1. am-InGaZnO4, O atom (bonded to 2 In, 1 Ga and 1 Zn; 3.67 Å from the defect) at interstitial H (charge +1; as a hydroxyl; nearest metals Zn at 2.3 Å, In at 2.5 Å, Zn at 2.6 Å, Ga at 2.6 Å and Zn at 2.8 Å): LAK on r²SCAN geometries (remark: such values missed their lab check; a learned potential made the glass) ¹⁷O NMR quadrupolar coupling parameter C_Q 3.24 MHz
2. amorphous indium gallium zinc oxide with an atomic ratio of In:Ga:Zn = 1:2:1, O atom (bonded to 2 In and 1 Zn; 3.04 Å from the defect) at an O vacancy (charge 0; the missing O was bonded to 1 Ga and 3 Zn; nearest metals Zn at 1.5 Å, Zn at 1.6 Å, Zn at 1.6 Å, Ga at 2.7 Å and In at 3.5 Å): HSE06 on r²SCAN geometries (remark: such values missed their lab check; a learned potential made the glass) ¹⁷O NMR quadrupolar coupling parameter C_Q 6.32 MHz
3. amorphous indium-zinc oxide (2:1 In:Zn), O atom (bonded to 4 In at 2.12 to 2.27 Å), defect-free, quenched sample 1: DFT-r2SCAN (remark: such values missed their lab check; a learned potential made the glass) ¹⁷O NMR quadrupolar coupling parameter C_Q 1.88 MHz, η_Q 0.57
4. amorphous indium-zinc oxide (1:5 In:Zn), O atom (bonded to 1 In and 3 Zn; 2.88 Å from the defect) at an O vacancy holding two H (charge 0; as two H on metals; the missing O was bonded to 1 In and 3 Zn; nearest metals Zn at 2.0 Å, Zn at 2.1 Å, In at 2.4 Å, Zn at 2.6 Å and Zn at 2.6 Å): DFT-r2SCAN (remark: such values missed their lab check; a learned potential made the glass) ¹⁷O NMR quadrupolar coupling parameter C_Q -3.49 MHz, η_Q 0.81
5. amorphous indium gallium zinc oxide with an atomic ratio of In:Ga:Zn = 10:1:1, O atom (bonded to 4 In; to 3 In without the defect; 2.64 Å from the defect) at an O vacancy holding two H (charge 0; as two H on metals; the missing O was bonded to 4 In; nearest metals In at 2.1 Å, In at 2.2 Å, In at 2.3 Å, In at 2.3 Å and In at 3.4 Å): HSE06 on r²SCAN geometries (remark: such values missed their lab check; a learned potential made the glass) ¹⁷O NMR quadrupolar coupling parameter C_Q 2.49 MHz
6. amorphous indium gallium zinc oxide with an atomic ratio of In:Ga:Zn = 1:4:1, O atom (bonded to 1 In and 2 Ga; 3.48 Å from the defect) at interstitial H (charge +1; as a hydroxyl; nearest metals In at 2.5 Å, In at 2.7 Å, Ga at 3.0 Å, In at 3.2 Å and In at 3.3 Å): LAK on r²SCAN geometries (remark: such values missed their lab check; a learned potential made the glass) ¹⁷O NMR quadrupolar coupling parameter C_Q 6.12 MHz
7. amorphous Ga-Zn oxide (Ga:Zn = 1:5), O atom (bonded to 4 Zn; 2.76 Å from the defect) at an O vacancy holding two H (charge 0; as two H on metals; the missing O was bonded to 2 Ga and 1 Zn; nearest metals Ga at 1.7 Å, Zn at 1.9 Å, Ga at 2.9 Å, Zn at 3.4 Å and Zn at 3.6 Å): DFT-r2SCAN (remark: such values missed their lab check; a learned potential made the glass; includes a lasting rearrangement of the glass) ¹⁷O NMR quadrupolar coupling parameter C_Q 2.77 MHz, η_Q 0.78
8. amorphous indium gallium zinc oxide with an atomic ratio of In:Ga:Zn = 3:1:2, O atom (bonded to 4 In at 2.10 to 2.34 Å), defect-free, quenched sample 7: LAK on r²SCAN geometries (remark: such values missed their lab check; a learned potential made the glass) ¹⁷O NMR quadrupolar coupling parameter C_Q 1.45 MHz
9. amorphous indium-gallium oxide (3:1 In:Ga), O atom (bonded to 4 In at 2.18 to 2.32 Å), defect-free, quenched sample 2: DFT-r2SCAN (remark: such values missed their lab check; a learned potential made the glass) ¹⁷O NMR quadrupolar coupling parameter C_Q 3.41 MHz, η_Q 0.00
10. amorphous indium gallium zinc oxide with an atomic ratio of In:Ga:Zn = 1:3:6, O atom (bonded to 4 Zn; 3.38 Å from the defect) at an O vacancy (charge +2; the missing O was bonded to 1 Ga and 3 Zn; nearest metals Zn at 1.9 Å, Zn at 2.4 Å, Ga at 2.8 Å, Zn at 3.0 Å and Zn at 3.1 Å): DFT-r2SCAN (remark: such values missed their lab check; a learned potential made the glass) ¹⁷O NMR quadrupolar coupling parameter C_Q 1.66 MHz, η_Q 0.77
11. amorphous In-Zn oxide (In:Zn = 5:1), O atom (bonded to 4 In at 2.17 to 2.29 Å), defect-free, quenched sample 2: DFT-r2SCAN (remark: such values missed their lab check; a learned potential made the glass) ¹⁷O NMR quadrupolar coupling parameter C_Q 2.71 MHz, η_Q 0.30
12. amorphous indium gallium zinc oxide with an atomic ratio of In:Ga:Zn = 2:1:1, O atom (bonded to 2 In and 1 Ga; to 2 In and 2 Ga without the defect; 3.26 Å from the defect) at an O vacancy (charge 0; the missing O was bonded to 1 In, 1 Ga and 1 Zn; nearest metals Zn at 1.5 Å, Ga at 1.7 Å, In at 2.1 Å, Ga at 2.9 Å and Zn at 3.5 Å): HSE06 on r²SCAN geometries (remark: such values missed their lab check; a learned potential made the glass) ¹⁷O NMR quadrupolar coupling parameter C_Q -4.19 MHz
13. amorphous indium-zinc oxide (1:3 In:Zn), O atom (bonded to 1 In and 3 Zn; 2.84 Å from the defect) at an O vacancy holding one H (charge +1; as H on metal; the missing O was bonded to 1 In and 3 Zn; nearest metals Zn at 1.7 Å, In at 2.1 Å, Zn at 2.2 Å, Zn at 2.5 Å and Zn at 3.1 Å): LAK on r²SCAN geometries (remark: such values missed their lab check; a learned potential made the glass) ¹⁷O NMR quadrupolar coupling parameter C_Q 2.72 MHz
14. am-Ga2O3, O atom (bonded to 3 Ga; 2.84 Å from the defect) at an O vacancy holding one H (charge -1; as H on metal; the missing O was bonded to 4 Ga; nearest metals Ga at 1.2 Å, Ga at 1.5 Å, Ga at 3.2 Å, Ga at 3.4 Å and Ga at 3.4 Å): LAK on r²SCAN geometries (remark: such values missed their lab check; a learned potential made the glass; metals trap two of the electrons, and in HSE06 such forms are almost never as stable as charge +1) ¹⁷O NMR quadrupolar coupling parameter C_Q 5.42 MHz
15. amorphous indium-zinc oxide (1:1 In:Zn), O atom (bonded to 3 In; to 4 In without the defect; 2.84 Å from the defect) at interstitial H (charge -1; as H on metal; nearest metals In at 1.7 Å, In at 1.9 Å, In at 2.7 Å, In at 2.8 Å and In at 3.4 Å): HSE06 on r²SCAN geometries (remark: such values missed their lab check; a learned potential made the glass; usually not the lowest form at this charge) ¹⁷O NMR quadrupolar coupling parameter C_Q 4.16 MHz
16. amorphous gallium-zinc oxide (5:1 Ga:Zn), O atom (bonded to 1 Ga and 3 Zn at 1.83 to 2.32 Å), defect-free, quenched sample 1: r²SCAN with semicore states (remark: such values missed their lab check; a learned potential made the glass; the sign means little, as η is near 1) ¹⁷O NMR quadrupolar coupling parameter C_Q 3.70 MHz
17. amorphous In-Ga-Zn oxide (In:Ga:Zn = 4:2:3), O atom (bonded to 2 In and 2 Zn; 3.50 Å from the defect) at interstitial H (charge -1; as a hydroxyl; nearest metals Zn at 2.3 Å, Ga at 2.5 Å, Zn at 2.6 Å, In at 2.8 Å and Zn at 2.9 Å): DFT-r2SCAN (remark: such values missed their lab check; a learned potential made the glass; it may ionize in a larger cell; metals trap two of the electrons, and in HSE06 such forms are almost never as stable as charge +1; includes a lasting rearrangement of the glass) ¹⁷O NMR quadrupolar coupling parameter C_Q 4.34 MHz, η_Q 0.26
18. amorphous In-Ga-Zn oxide (In:Ga:Zn = 4:1:1), O atom (bonded to 3 In and 1 Zn at 2.00 to 2.32 Å), defect-free, quenched sample 4: LAK on r²SCAN geometries (remark: such values missed their lab check; a learned potential made the glass) ¹⁷O NMR quadrupolar coupling parameter C_Q -2.54 MHz
19. amorphous indium gallium zinc oxide with an atomic ratio of In:Ga:Zn = 3:1:1, O atom (bonded to 3 In and 1 Zn; 2.84 Å from the defect) at an O vacancy holding two H (charge 0; as two H on metals; the missing O was bonded to 3 In and 1 Ga; nearest metals Ga at 1.8 Å, In at 2.3 Å, In at 2.7 Å, In at 2.7 Å and In at 3.4 Å): DFT-r2SCAN (remark: such values missed their lab check; a learned potential made the glass; the sign means little, as η is near 1) ¹⁷O NMR quadrupolar coupling parameter C_Q 1.94 MHz, η_Q 0.93
20. amorphous indium gallium zinc oxide with an atomic ratio of In:Ga:Zn = 5:1:6, O atom (bonded to 2 In and 2 Zn; 2.78 Å from the defect) at an O vacancy holding one H (charge -1; as H on metal; the missing O was bonded to 1 In, 1 Ga and 2 Zn; nearest metals Zn at 2.0 Å, In at 2.1 Å, Zn at 2.3 Å, Ga at 2.4 Å and Zn at 2.9 Å): LAK on r²SCAN geometries (remark: such values missed their lab check; a learned potential made the glass; it may ionize in a larger cell; metals trap two of the electrons, and in HSE06 such forms are almost never as stable as charge +1) ¹⁷O NMR quadrupolar coupling parameter C_Q 1.49 MHz
21. amorphous indium gallium zinc oxide with an atomic ratio of In:Ga:Zn = 5:1:3, O atom (bonded to 2 In and 1 Ga; to 2 In, 1 Ga and 1 Zn without the defect; 2.41 Å from the defect) at interstitial H (charge -1; as H on metal; nearest metals In at 1.8 Å, Zn at 1.9 Å, In at 2.3 Å, Ga at 2.5 Å and Zn at 3.4 Å): LAK on r²SCAN geometries (remark: such values missed their lab check; a learned potential made the glass; usually not the lowest form at this charge) ¹⁷O NMR quadrupolar coupling parameter C_Q 4.16 MHz
22. amorphous indium gallium zinc oxide with an atomic ratio of In:Ga:Zn = 3:2:1, O atom (bonded to 2 In and 1 Ga at 1.83 to 2.19 Å), defect-free, quenched sample 1: r²SCAN with semicore states (remark: such values missed their lab check; a learned potential made the glass) ¹⁷O NMR quadrupolar coupling parameter C_Q 3.49 MHz
23. amorphous In-Ga oxide (In:Ga = 1:5), O atom (bonded to 1 In and 2 Ga; to 2 In and 2 Ga without the defect; 3.30 Å from the defect) at interstitial H (charge +1; as a hydroxyl; nearest metals Ga at 2.4 Å, Ga at 2.6 Å, In at 2.7 Å, Ga at 2.9 Å and Ga at 3.6 Å): LAK on r²SCAN geometries (remark: such values missed their lab check; a learned potential made the glass; the sign means little, as η is near 1) ¹⁷O NMR quadrupolar coupling parameter C_Q -3.30 MHz
24. amorphous In-Ga-Zn oxide (In:Ga:Zn = 2:1:3), O atom (bonded to 1 In, 1 Ga and 2 Zn; to 1 Ga and 2 Zn without the defect; 3.42 Å from the defect) at an O vacancy (charge 0; the missing O was bonded to 1 In, 1 Ga and 2 Zn; nearest metals Zn at 1.7 Å, In at 1.7 Å, Ga at 2.0 Å, Zn at 2.4 Å and Zn at 3.5 Å): DFT-r2SCAN (remark: such values missed their lab check; a learned potential made the glass; it may ionize in a larger cell; includes a lasting rearrangement of the glass) ¹⁷O NMR quadrupolar coupling parameter C_Q -2.74 MHz, η_Q 0.43
25. amorphous indium-gallium oxide (1:2 In:Ga), O atom (bonded to 2 In and 2 Ga; 3.32 Å from the defect) at an O vacancy (charge +2; the missing O was bonded to 1 In and 2 Ga; nearest metals Ga at 2.1 Å, In at 2.1 Å, Ga at 2.2 Å, Ga at 2.6 Å and Ga at 3.4 Å): DFT-r2SCAN (remark: such values missed their lab check; a learned potential made the glass; includes a lasting rearrangement of the glass) ¹⁷O NMR quadrupolar coupling parameter C_Q -3.62 MHz, η_Q 0.70
26. amorphous In-Ga-Zn oxide (In:Ga:Zn = 1:1:4), O atom (bonded to 2 Ga and 1 Zn; 2.80 Å from the defect) at an O vacancy holding two H (charge 0; as two H on metals; the missing O was bonded to 1 Ga and 2 Zn; nearest metals Zn at 1.8 Å, Zn at 1.9 Å, Ga at 2.4 Å, Zn at 3.3 Å and Ga at 3.3 Å): DFT-r2SCAN (remark: such values missed their lab check; a learned potential made the glass) ¹⁷O NMR quadrupolar coupling parameter C_Q 4.81 MHz, η_Q 0.57
27. amorphous indium gallium zinc oxide with an atomic ratio of In:Ga:Zn = 1:3:2, O atom (bonded to 2 Ga and 1 Zn at 1.84 to 1.91 Å), defect-free, quenched sample 3: DFT-r2SCAN (remark: such values missed their lab check; a learned potential made the glass) ¹⁷O NMR quadrupolar coupling parameter C_Q 5.67 MHz, η_Q 0.36
28. amorphous In-Ga oxide (In:Ga = 1:1), O atom (bonded to 2 In and 2 Ga at 1.92 to 2.28 Å), defect-free, quenched sample 1: HSE06 on r²SCAN geometries (remark: such values missed their lab check; a learned potential made the glass) ¹⁷O NMR quadrupolar coupling parameter C_Q -2.67 MHz
29. amorphous Ga-Zn oxide (Ga:Zn = 1:2), O atom (bonded to 1 Ga and 3 Zn; 3.97 Å from the defect) at an O vacancy (charge +2; the missing O was bonded to 4 Zn; nearest metals Zn at 2.2 Å, Zn at 2.6 Å, Zn at 3.0 Å, Ga at 3.1 Å and Zn at 3.2 Å): HSE06 on r²SCAN geometries (remark: such values missed their lab check; a learned potential made the glass) ¹⁷O NMR quadrupolar coupling parameter C_Q -2.22 MHz
30. amorphous indium gallium zinc oxide with an atomic ratio of In:Ga:Zn = 2:3:1, O atom (bonded to 1 In and 2 Ga; 2.62 Å from the defect) at an O vacancy holding one H (charge +1; as H on metal; the missing O was bonded to 1 In and 2 Ga; nearest metals Ga at 1.7 Å, In at 2.0 Å, Ga at 2.8 Å, Ga at 2.9 Å and Ga at 3.3 Å): HSE06 on r²SCAN geometries (remark: such values missed their lab check; a learned potential made the glass) ¹⁷O NMR quadrupolar coupling parameter C_Q 5.64 MHz
31. amorphous indium gallium zinc oxide with an atomic ratio of In:Ga:Zn = 2:2:1, O atom (bonded to 1 In and 2 Ga; 3.50 Å from the defect) at interstitial H (charge -1; as a hydroxyl; nearest metals Zn at 2.4 Å, Zn at 2.5 Å, In at 2.8 Å, In at 2.9 Å and In at 2.9 Å): HSE06 on r²SCAN geometries (remark: such values missed their lab check; a learned potential made the glass; metals trap two of the electrons, and in HSE06 such forms are almost never as stable as charge +1; includes a lasting rearrangement of the glass) ¹⁷O NMR quadrupolar coupling parameter C_Q 4.92 MHz
32. amorphous indium gallium zinc oxide with an atomic ratio of In:Ga:Zn = 1:1:2, O atom (bonded to 1 In, 1 Ga and 1 Zn; 1.95 Å from the defect) at interstitial H (charge +1; as a hydroxyl; nearest metals Ga at 2.3 Å, Zn at 2.4 Å, Ga at 2.7 Å, Zn at 2.9 Å and Ga at 3.6 Å): HSE06 on r²SCAN geometries (remark: such values missed their lab check; a learned potential made the glass) ¹⁷O NMR quadrupolar coupling parameter C_Q -3.89 MHz